Simulation summary

Q: What does r2SCAN give for Fe5Al3 (Cmmm, no. 65) (+1.5% uniaxial strain along [001], other dimensions held) (remark: doubtful: it relaxed to a cell whose proportions differ from the given one's by over 8%)?
A: The N(E) within ~0.2 eV of EF is 0.630 states/eV per atom, the spin polarization near the Fermi level is -41.73 %, the largest atomic spin magnetic moment is 2.784 Bohr magnetons, the total energy per atom referenced to zero strain is 1.944 meV atom⁻¹ and the axial stress under uniaxial loading (tensile positive) is 3.994 GPa.

Q: What does r2SCAN give for Mg4Au3Sb (I4/mmm, no. 139)?
A: The N(E) within ~0.2 eV of EF is 0.240 states/eV per atom, the Voigt–Reuss–Hill shear modulus is 26.02 GPa, the aggregate Young's modulus Y (VRH) is 69.91 GPa, the elastic tensor component C11 is 111.3 GPa, the elastic tensor component C12 is 53.17 GPa and the elastic tensor component C13 is 58.08 GPa.

Task: estimate the PBEsol result for MgBiF6 (R-3m) (at 8 GPa).
Answer: N(E) within ~0.2 eV of EF 0.305 states/eV per atom

Task: estimate the r2SCAN+rVV10 result for Mn6GaGe (P-6m2, no. 187).
Answer: N(E) within ~0.2 eV of EF 0.743 states/eV per atom, spin polarization near the Fermi level -37.89 % and largest atomic spin magnetic moment 3.518 Bohr magnetons

Task: estimate the PBEsol result for In3BN2P2 (P3m1, no. 156) (at 1.5 GPa).
Answer: N(E) within ~0.2 eV of EF 0.111 states/eV per atom

Task: estimate the PBEsol result for ScPt2Hg (P4/mmm, no. 123).
Answer: N(E) within ~0.2 eV of EF 0.504 states/eV per atom and mean Fermi velocity ⟨vF⟩ 4.834 10⁵ m/s

Q: What does r2SCAN+rVV10 give for ordered SnSe0.5Te0.5 (Pmn2_1, no. 31) (on the lattice of Ge2SeTe)?
A: The N(E) within ~0.2 eV of EF is 0.049 states/eV per atom.

Q: What does PBEsol+SOC give for TaRh (Pmma)?
A: The N(E) within ~0.2 eV of EF is 0.925 states/eV per atom.

Q: What does r2SCAN give for V4CrCN4 (I4mm, no. 107) (on the lattice of Ti4CrCN4) (remark: doubtful)?
A: The N(E) within ~0.2 eV of EF is 0.888 states/eV per atom, the spin polarization near the Fermi level is 30.27 % and the largest atomic spin magnetic moment is 1.176 Bohr magnetons.

Task: estimate the r2SCAN result for Zr4V5 (I4/mmm, no. 139).
Answer: N(E) within ~0.2 eV of EF 1.119 states/eV per atom, spin polarization near the Fermi level -26.03 % and largest atomic spin magnetic moment 2.046 Bohr magnetons

Q: What does OFR2 give for PdSn3Bi3 (I4mm, no. 107)?
A: The N(E) within ~0.2 eV of EF is 0.558 states/eV per atom.

Task: estimate the AM05 result for Co3Pt (I4/mmm) (-4.5% uniaxial strain along [001], other dimensions held).
Answer: N(E) within ~0.2 eV of EF 1.052 states/eV per atom, spin polarization near the Fermi level -64.90 % and largest atomic spin magnetic moment 1.792 Bohr magnetons

Task: estimate the HISS result for Pt4GeTe5 (R-3m, no. 166) (+2.4% biaxial strain in the (11-20) plane).
Answer: N(E) within ~0.2 eV of EF 0.387 states/eV per atom

Task: estimate the r2SCAN result for La2AlSi (Amm2, no. 38) (-4.5% biaxial strain in the (010) plane, other dimensions held).
Answer: N(E) within ~0.2 eV of EF 0.610 states/eV per atom, total energy per atom referenced to zero strain 50.15 meV atom⁻¹ and avg. in-plane stress (+ = tension) -7.091 GPa

Q: What does PBEsol give for SrAgAl3Ga3 (P4mm, no. 99) (-1.5% biaxial strain in the (100) plane, other dimensions held)?
A: The N(E) within ~0.2 eV of EF is 0.244 states/eV per atom, the total energy per atom referenced to zero strain is 4.648 meV atom⁻¹ and the avg. in-plane stress (+ = tension) is -2.606 GPa.

Q: What does PBEsol give for AgNiS2 (P6_3/mmc, no. 194) (+0.75% biaxial strain in the (0001) plane)?
A: The N(E) within ~0.2 eV of EF is 0.616 states/eV per atom, the total energy per atom referenced to zero strain is 0.776 meV atom⁻¹ and the avg. in-plane stress (+ = tension) is 1.073 GPa.